* SrZnAl3 [I-4m2]: r²SCAN volume 21.5 A^3/atom
* TiNiIrGa [F-43m]: r²SCAN volume 13.6 A^3/atom
* Ag4SbTe2 [C2]: r2SCAN+rVV10 volume 24.2 A^3/atom
* C7H15BF3N3O3S [P-1]: r2SCAN+rVV10 volume 9.1 A^3/atom